Simulation summary

| Compound | Space group | System | Method | Result |
|---|---|---|---|---|
| ThCr2Si2-type YIr₂Si₂ | - | species: O2 | DFT (r2SCAN) | energy given off on taking up O2 9.04 eV per molecule; mass that the first step takes up as O2 5.6 % |
| Mg2SnGeN4 | Pmn21 | (110) surface | r2SCAN+rVV10 | surface energy 1.87 J/m2 |
| Ga1 Ge3 La1 Rh6 | P6̄m2 | - | DFT (r2SCAN) | root-mean-square Fermi velocity 3.65 10⁵ m/s; plasma frequency along a 2.66 eV; plasma frequency along b 2.66 eV; plasma frequency along c 3.48 eV |
| Al1 Fe3 Sc2 | P6₃/mmc | (213̄0) surface plane | DFT (r2SCAN) | surface energy 2.00 J/m2 |